With DFT-LDA, we obtain for FePd<sub>2</sub>Cu [I4/mmm] (90° spiral magnetic order) a calculated bandgap energy of 0.0 eV. Calculations on In<sub>2</sub>TeSe [P-6m2] with HSEsol yield a calculated bandgap energy of 0.6 eV. With PBEsol+DMFT, we obtain for Pt<sub>3</sub>NiSe<sub>8</sub> [R-3m] a calculated bandgap energy of 0.0 eV. Calculations on RhAl<sub>2</sub> [I4/mmm] with HSE yield a calculated bandgap energy of 0.0 eV. With HISS, we obtain for IrCuC<sub>4</sub> [Cmmm] a calculated bandgap energy of 0.0 eV. With HSE, we obtain for SrLaZn<sub>2</sub>Si<sub>2</sub> [P-3m1] ((0001) biaxial strain, ε = +1.5%) a calculated bandgap energy of 0.0 eV. In the lab, BaGe2 (orthorhombic, Pnma) shows a band gap of 1.0 eV. With HSE, we obtain for BaGe2 [P-3m1] a calculated bandgap energy of 0.0 eV. Calculations on C12H10Cl2HgN2O4 [P-1] (at 1 GPa) with DFT-LDA yield a calculated bandgap energy of 1.8 eV.